Computed values

Formula; Case; Functional; Remark; Result
Br-terminated Si(100)-(2×1), one Br per dimer atom; "etch step (*Si)2SiBr2 → the surface without it + SiBr2(g) (SiBr2 leaving; once the site has reacted with 1 HBr), 1.18 nm² surface cell"; rev-vdW-DF2//r²SCAN+rVV10; "r2SCAN+rVV10 missed its lab check on barriers; includes the strain of a crowded layer"; "activation barrier 1.50 eV; reverse barrier (from the adsorbed products) 0.17 eV; overall barrier (largest rise from any state to a later one, desorption included) 1.83 eV"
SiOCH, modeled as methylated amorphous SiO2 with 2.8 Si-CH3 and 1.4 OH per nm²; "reaction SiMe3(NHSiMe3) → hmds* + H* (by N-H scission, opening one of the surface's Si-O bonds; SiMe3(NHSiMe3) = hexamethyldisilazane), 1.45 nm² supercell"; rev-vdW-DF2//r²SCAN+rVV10; "r2SCAN+rVV10 missed its lab check on barriers; a higher saddle may lie on the way; one patch of a glass that a learned potential made; the saddle may be that of another motion; the slab may have a lower form"; "activation barrier (from the adsorbed state) 2.04 eV; transition-state energy (relative to the separated reactants) 1.09 eV"
Si0.5Ge0.5(100)-(2×1) with one Cl per dimer atom; "etch step (*Ge)(*Si)SiCl2 → the surface without it + SiCl2(g) (SiCl2 leaving; once the site has reacted with 1 HCl), 1.22 nm² surface cell"; RPBE//r²SCAN+rVV10; "r2SCAN+rVV10 missed its lab check on barriers; a lower path may exist; includes the strain of a crowded layer; one random arrangement of the alloy; the saddle may be that of another motion"; "activation barrier 1.46 eV; overall barrier (largest rise from any state to a later one, desorption included) 1.46 eV"